DFT results

| formula | case | method | remark | isotropic ¹⁷O hyperfine constant a_iso [MHz] | smallest-magnitude principal value of the ¹⁷O hyperfine tensor [MHz] | intermediate-magnitude principal value of the ¹⁷O hyperfine tensor [MHz] | ¹⁷O HFC tensor principal value of greatest magnitude [MHz] |
|---|---|---|---|---|---|---|---|
| amorphous InGaZnO4 | O atom (neighbours Ga at 1.79 Å (which has 3 O), Zn at 1.94 Å (4 O), Zn at 1.95 Å (4 O); 3.01 Å from the defect) at an O vacancy (charge +1; the missing O was bonded to 2 Ga and 1 Zn; nearest metals Ga at 1.7 Å, Zn at 1.9 Å, In at 2.8 Å, Ga at 2.8 Å and In at 3.4 Å) | HSE06 on r2SCAN geometries | not checked against measurements; a learned potential made the glass; this form is never the stable one in HSE06 | -39.3 | -26.3 | -26.6 | -64.9 |
| In-Ga-Zn oxide (amorphous, 1:2:1 metal atomic ratio) | O atom (neighbours Ga at 1.92 Å (which has 4 O), Ga at 1.94 Å (4 O), In at 2.34 Å (5 O), In at 2.38 Å (6 O); 3.14 Å from the defect) at an O vacancy holding two H (charge +1; as H2; the missing O was bonded to 1 In, 1 Ga and 1 Zn; nearest metals Ga at 2.0 Å, Zn at 2.0 Å, In at 2.9 Å, Ga at 3.1 Å and Ga at 3.2 Å) | r²SCAN | not checked against measurements; a learned potential made the glass; this form is never the stable one in HSE06 | -30.2 | -20.7 | -20.9 | -48.9 |
| amorphous In-Ga-Zn oxide (In:Ga:Zn = 1:3:2) | O atom (neighbours Ga at 1.84 Å (which has 4 O), Ga at 1.88 Å (3 O), Ga at 2.18 Å (5 O); 2.96 Å from the defect) at an O vacancy (charge +1; the missing O was bonded to 3 Ga; nearest metals Ga at 1.7 Å, Ga at 1.9 Å, Ga at 2.2 Å, Ga at 3.4 Å and Ga at 3.5 Å) | HSE06 on r2SCAN geometries | not checked against measurements; a learned potential made the glass; this form is never the stable one in HSE06 | -45.2 | -27.0 | -27.1 | -81.6 |
| amorphous Ga2O3 | O atom (neighbours Ga at 1.85 Å (which has 4 O), Ga at 1.89 Å (5 O), Ga at 1.91 Å (3 O); 3.06 Å from the defect) at an O vacancy (charge +1; the missing O was bonded to 3 Ga; nearest metals Ga at 1.8 Å, Ga at 2.1 Å, Ga at 3.0 Å, Ga at 3.2 Å and Ga at 3.3 Å) | HSE06 on r2SCAN geometries | not checked against measurements; a learned potential made the glass; this form is never the stable one in HSE06 | -65.0 | -51.5 | -51.7 | -91.9 |
| non-crystalline Ga-Zn oxide of metal composition Ga:Zn = 1:2 | O atom (neighbours Zn at 1.91 Å (which has 4 O), Zn at 2.01 Å (3 O), Zn at 2.05 Å (4 O), Zn at 2.19 Å (4 O); 3.65 Å from the defect) at an O vacancy holding one H (charge 0; as H on metal; the missing O was bonded to 2 Ga and 2 Zn; nearest metals Ga at 1.8 Å, Zn at 2.6 Å, Zn at 2.8 Å, Zn at 3.3 Å and Ga at 3.4 Å) | LAK on r2SCAN geometries | not checked against measurements; a learned potential made the glass; this form is never the stable one in HSE06 | -47.8 | -35.1 | -35.3 | -73.0 |